Simulation summary

* Ca_Ga substitutional defect near the Si3N4/GaN interface, polar-face model, 3.0 Å into the GaN from interface 1, the Ga face, (0001), of GaN against Si3N4: HISS (remark: one site in one model; the same calculation in HSE06 missed its lab check) transition level above valence band of GaN (0/-1) 1.01 eV
* missing N atom near the interface of an Al2SiO5 film on GaN(0001), 0.8 Å into the GaN from interface 2, the N face, (000-1), of GaN against Al2SiO5, at a site bonded to 3 Ga + 1 Si: HISS (remark: one site in one model; includes a wider rearrangement of the stack; the same calculation in HSE06 missed its lab check) transition level above valence band of GaN (+3/+1) 1.13 eV, transition level above valence band of GaN (+1/-1) 4.00 eV
* Ge on Ga's site with added H near the interface of SiO2 on the polar faces of GaN, 3.2 Å into the GaN from interface 1, the Ga face, (0001), of GaN against SiO2: HSE06 (remark: one site in one model; this method missed its lab check) transition level above valence band of GaN (+2/+1) 2.44 eV
* O vacancy with added H and F near the interface of Al2O3 on GaN(0001), 0.8 Å into the amorphous Al2O3 from interface 1, the Ga face, (0001), of GaN against Al2O3: TASK (remark: one site in one model; the same calculation in HSE06 missed its lab check) transition level above valence band of GaN (+2/0) 1.84 eV
* an N vacancy near the interface of HfO2 on GaN(0001), 1.5 Å into the GaN from interface 1, the Ga face, (0001), of GaN against HfO2, at a site bonded to 4 Ga: HISS (remark: one site in one model; one charge is only metastable; the defect moves or rebonds away from this site; includes a wider rearrangement of the stack; the same calculation in HSE06 missed its lab check) transition level above valence band of GaN (+1/0) 5.33 eV, transition level above valence band of GaN (+1/-1) 4.25 eV
* near-interface Ga vacancy in a pseudomorphic Al0.5Ga0.5N/GaN(0001) heterostructure, 1.0 Å into the GaN from interface 1, the Ga face, (0001), of GaN against Al0.5Ga0.5N, at a site bonded to 4 N: HSE06 (remark: one site in one model; a metastable level; the defect moves or rebonds away from this site; includes a wider rearrangement of the stack; this method missed its lab check) transition level above valence band of GaN (+3/+2) 0.94 eV, transition level below conduction band of GaN (+3/+2) 2.27 eV, transition level above valence band of Al0.5Ga0.5N (+3/+2) 1.31 eV, transition level below conduction band of Al0.5Ga0.5N (+3/+2) 2.83 eV
* near-interface Ga vacancy in a pseudomorphic Al0.25Ga0.75N/GaN(0001) heterostructure, 3.6 Å into the GaN from interface 1, the Ga face, (0001), of GaN against Al0.25Ga0.75N, at a site bonded to 4 N: HSE06 (remark: one site in one model; a metastable level; the defect moves or rebonds away from this site; this method missed its lab check) transition level above valence band of GaN (+3/+2) 0.93 eV, transition level below conduction band of GaN (+3/+2) 2.28 eV, transition level above valence band of Al0.25Ga0.75N (+3/+2) 1.18 eV, transition level below conduction band of Al0.25Ga0.75N (+3/+2) 2.54 eV